First-principles data

Formula, System, Functional, Result
clean TiN(100), "reaction Ru(cymene)(chd) → Ru(cymene)* + chd* (Ru(cymene)(chd) = (1,3-cyclohexadiene)(p-cymene)ruthenium) at a full inhibitor layer of bis(dimethylamino)dimethylsilane (bound by SiMe2(NMe2)2 → SiC4H12N* + C2H6N*; 1.1 per nm²), less one molecule per cell,, supercell area of 1.78 nm²", r2SCAN+rVV10, "shortest reacting Ru–C bond distance in the transition-state structure, of 4 3.16 angstrom; longest of 4 reacting Ru–C distances in the TS geometry 4.55 angstrom; r‡(Ru–N) for the reacting atoms 1.95 angstrom; r‡(C–Ti) for the reacting atoms 3.20 angstrom"
clean Ru(0001) surface, "reaction Ru(tmm)(CO)3 → Ru(tmm)(CO)2* + CO* (Ru(tmm)(CO)3 = tricarbonyl(trimethylenemethane)ruthenium) at a full inhibitor layer of phenol (bound by phenol → C6H5O* + ½ H2; 2.5 per nm²), less one molecule per cell,, supercell area of 1.57 nm²", r2SCAN+rVV10, "TS Ru···C distance, shorter reacting contact 2.09 angstrom; max of the two reacting Ru-C distances at the TS 2.62 angstrom; reacting Ru···Ru separation at the saddle point 2.71 angstrom"
"Mo(110), with half a layer of O in threefold hollows (2×1)", "reaction Ru(tmm)(CO)3 → Ru(tmm)(CO)2* + CO* (Ru(tmm)(CO)3 = tricarbonyl(trimethylenemethane)ruthenium) at a full inhibitor layer of (dimethylamino)trimethylsilane (bound by SiMe3(NMe2) → SiC3H9* + C2H6N*; 1.1 per nm²), less one molecule per cell,, 1.82 nm² cell", r2SCAN+rVV10, r‡(Ru–C) for the reacting atoms 1.96 angstrom; r‡(C–Mo) for the reacting atoms 2.65 angstrom
clean Cu(111) surface, "reaction Ru(EtCp)2 → Ru(EtCp)* + EtCp* (Ru(EtCp)2 = bis(ethylcyclopentadienyl)ruthenium) at a full inhibitor layer of 1,3-diisopropylimidazol-2-ylidene (bound by IiPr → IiPr*; 1.3 per nm²), less one molecule per cell,, supercell area of 1.48 nm²", r2SCAN+rVV10, "shortest reacting Ru–C bond distance in the transition-state structure, of 5 2.22 angstrom; longest of 5 reacting Ru–C distances in the TS geometry 3.11 angstrom; r‡(Ru–Cu) for the reacting atoms 2.55 angstrom; r‡(C–Cu) for the reacting atoms 2.34 angstrom"